First-principles data

- WRuIr2 (space group Ama2): DFT (r2SCAN) plasma energy ħω_p 4.82 eV, rms Fermi velocity ⟨v_F²⟩^(1/2) 5.77 ×10⁵ m/s, ρλ 13.0 ×10⁻¹⁶ Ω m², smallest principal plasma frequency 4.58 eV, ωp,max 5.20 eV, ρ0λ along the best axis 10.8 ×10⁻¹⁶ Ω m²
- CsPaPo₃ (space group Pm3̄m, No. 221): r2SCAN+rVV10 electron density-of-states effective mass 31 m0, effective density of states in the conduction band at 300 K 4.3e+21 cm^-3, E_CB2 − E_CB1 0.00 eV, hole effective mass 0.27 m0, hole density-of-states effective mass 1.4 m0, effective density of states in the valence band at 300 K 4e+19 cm^-3
- Cu₄InGe (space group F4̄3m, No. 216): DFT (r2SCAN) reflectance at a wavelength of 450 nm 71 %, reflectance at a wavelength of 550 nm 67 %, reflectance at a wavelength of 633 nm 73 %, reflectance at a wavelength of 650 nm 73 %
- Hf₆NbIr₅ (space group Cmmm, No. 65): DFT (r2SCAN) ε′(633 nm) 2.0, imaginary part of the dielectric function at 633 nm 23